{"formula": "amorphous In-Ga-Zn oxide (In:Ga:Zn = 2:1:3)", "case": "O atom (bonded to 4 Zn; 2.93 Å from the defect) at interstitial H (charge -1; as H on metal; nearest metals Zn at 1.7 Å, Zn at 1.7 Å, Zn at 2.6 Å, Zn at 2.7 Å and Zn at 3.0 Å)", "xc": "HSE06 on r2SCAN geometries", "remark": "such values missed their lab check; a learned potential made the glass; usually not the lowest form at this charge; includes a lasting rearrangement of the glass", "C_Q (e²qQ/h) of ¹⁷O [MHz]": 1.37}
{"formula": "RuCl2(CO)3* dissociation into RuCl(CO)3* and Cl* on Al-terminated RuAl(100) with 13.0 preadsorbed H atoms per nm²", "case": "supercell area of 1.07 nm²", "xc": "harmonic transition-state theory on rev-vdW-DF2", "remark": "this method missed its lab check on clean surfaces' barriers; the layer rearranges into a higher form than its reference, and a lower one may exist; any barrier to entering the layer is left out; may be too fast, as any rise to the separated fragments isn't counted", "log10(sr) at 300 °C, with sr the reactive sticking coefficient without blocking by the layer": 0.0}
{"formula": "gaseous SnMe3(NiPr2)", "case": "name: (diisopropylamido)trimethyltin", "xc": "binary-encounter-Bethe (BEB) theory on G0W0 levels//ωB97X-D3(BJ)", "remark": "not checked against measurements", "electron-impact ionisation rate coefficient for Maxwellian electrons at kT = 2 eV [m³/s]": 1.1e-15, "electron-impact ionisation rate coefficient for Maxwellian electrons at kT = 3 eV [m³/s]": 7.8e-15, "electron-impact ionisation rate coefficient for Maxwellian electrons at kT = 5 eV [m³/s]": 4.9e-14, "electron-impact ionisation rate coefficient for Maxwellian electrons at kT = 10 eV [m³/s]": 2.5e-13}
{"formula": "a-Co20Si80", "case": "melt-quench amorphous model, starting magnetic order ferromagnetic", "xc": "r2SCAN on PBEsol geometries", "remark": "not fully relaxed; this functional tends to overestimate metals' moments; a learned potential made the glass", "DOS at the Fermi level [states/(eV atom)]": 0.31}
{"formula": "a-GaZnO (Ga:Zn = 5:1)", "case": "Ga atom (bonded to 4 O; 2.84 Å from the defect) at interstitial H (charge +1; as a hydroxyl; nearest metals Ga at 2.3 Å, Zn at 2.3 Å, Ga at 2.6 Å, Ga at 2.7 Å and Ga at 2.8 Å)", "xc": "HSE06 on r2SCAN geometries", "remark": "such values missed their lab check; a learned potential made the glass; includes a lasting rearrangement of the glass", "⁷¹Ga quadrupole coupling constant (C_Q) [MHz]": 22.3}
{"formula": "the aqueous cleavage of the Zn-O bond of Zn(OH)(H2O)2-OSn(OH)3 (a cluster model of an oxide of In, Ga, Zn or Sn, such as IGZO or ITO) by HCl", "case": "3 further explicit waters, etchant at 1 mol/L, its parts already together, a path on which the metal first binds the new group", "xc": "PBE0-D3(BJ)/SMD//B3LYP-D4", "remark": "this method missed its lab check; the metal has fewer neighbors than in many solids, so may react far more easily than its film; the metal may hold too few waters; ωB97M-V's barriers on metals are below measured ones; forms with a further bridge, which can be much lower, were left out", "maximum Gibbs energy rise from the reactants or any minimum to a later transition state at 25 °C [kJ mol⁻¹]": 28.9, "lg(k/s⁻¹) per bond from Eyring theory at 25 °C and c(preassociated etchant) = 1 mol/L": 7.7}
{"formula": "W", "sg": "Pm-3n", "case": "Mo on W's site, the lowest of the inequivalent sites", "xc": "RPBE on r2SCAN geometries", "remark": "not checked against measurements", "solution energy of Mo relative to bulk Mo [eV]": 0.06}
{"formula": "added carbon atom in amorphous Ti35Al15N50", "case": "single model, transition state limiting the easiest long-range path, neighbours N (1.90 Å), Ti (1.94 Å), Ti (2.15 Å), Ti (2.19 Å), ZPE not included", "xc": "PBEsol on rescaled r2SCAN geometries", "remark": "not checked against measurements; the glass itself settled at a site, which makes this unsure; for H in metallic glasses such barriers are mostly above the measured ones; a learned potential made the glass", "activation energy for diffusion [eV]": 3.20}
{"formula": "a-GaZnO (Ga:Zn = 1:2)", "case": "Zn atom (bonded to 5 O; 3.71 Å from the defect) at an O vacancy with one H 3.8 Å away (charge -1; as H on metal; the missing O was bonded to 2 Ga and 1 Zn; the metals nearest to the vacant site are Zn at 1.7 Å, Ga at 1.8 Å, Zn at 2.1 Å, Zn at 2.4 Å and Zn at 2.8 Å)", "xc": "LAK on r2SCAN geometries", "remark": "such values missed their lab check; a learned potential made the glass; metals trap two of the electrons, and in HSE06 such forms are almost never as stable as charge +1", "⁶⁷Zn quadrupolar coupling constant C_Q [MHz]": -20.2}
{"formula": "Al1 N1", "case": "B–Mg complex (BAl–MgAl), charge +1, spin 1, about Cs symmetry, nucleus: Al with 4 N at 1.86 to 1.90 Å, 1.9 Å from the atom with the most spin, mean of 2 alike", "xc": "r2SCAN on HSE06 geometries", "remark": "the isotropic part lacks core polarization", "²⁷Al isotropic hyperfine coupling constant [MHz]": -14.2, "b(²⁷Al) = (A∥ − A_iso)/2 [MHz]": 0.64}
{"formula": "CHOH* → HCO* + H* on Ir(100)", "xc": "optB88-vdW//rev-vdW-DF2", "remark": "the same calculation in rev-vdW-DF2 missed its lab check", "forward activation barrier from the adsorbed reactant [eV]": 0.47}
{"formula": "As1 Ga1", "case": "O–Si complex (OAs–SiGa), charge 0, Cs symmetry, atom: the defect's O, with 1 Si and 1 Ga as neighbours", "xc": "r2SCAN meta-GGA", "bond angle θ(Si-O-Ga) [deg]": 146}
{"formula": "wet step in which aqueous HF2⁻ breaks the Sn-O bond of Sn(CH3)(OH)2-OSn(OH)2CH3 (tin-oxo resist cluster model)", "case": "pathway other than the lowest located, new ligand first coordinates at the metal center, 3 additional waters treated explicitly, 1 molar etchant", "xc": "ωB97M-V/C-PCM//B3LYP-D4", "remark": "this method missed its lab check; the metal has fewer neighbors than in many solids, so may react far more easily than its film; the metal may hold too few waters; ωB97M-V's barriers on metals are below measured ones; forms with a further bridge, which can be much lower, were left out", "maximum Gibbs energy rise from the reactants or any minimum to a later transition state at 25 °C [kJ mol⁻¹]": 34.0}
{"formula": "reactant complex of the gas-phase protolysis Ir(MeCp)(chd) + HBr → Ir(chd)Br + MeCpH", "case": "singlet; MeCpH: 1-methylcyclopentadiene, chd: 1,3-cyclohexadiene", "xc": "ωB97X-D3(BJ)", "distance between the Ir and C atoms whose bond is broken in the reaction [angstrom]": 2.18, "Mayer bond order of the Ir–C bond broken in the reaction": 2.09, "distance between the H and Br atoms whose bond is broken in the reaction [angstrom]": 1.45, "Mayer bond order of the H–Br bond broken in the reaction": 0.89, "Ir–Br distance (bond formed in the reaction) [angstrom]": 3.95, "MBO of the Ir–Br bond that forms in the reaction": 0.03}
{"formula": "single Al adatom on Si(100)-(2×1), with one OH and one H on each dimer, and every OH on the same side of the row", "xc": "GGA-PBEsol", "remark": "the same calculation in r2SCAN+rVV10 missed its lab check on metal adatoms; the adatom is only metastable, as it can react with the surface", "adsorption energy referenced to the isolated gas-phase atom (negative if bound) [eV]": -2.206}
{"formula": "Me-amd loss from adsorbed Al(Me-amd)(CH3)2 on Co(0001), giving adsorbed Al(CH3)2 and adsorbed Me-amd", "case": "Me-amd: N,N'-dimethylacetamidinate", "xc": "r2SCAN+rVV10//rev-vdW-DF2", "remark": "this method puts whole depositions too far uphill", "ΔE_rxn (species adsorbed separately) [eV]": 0.24}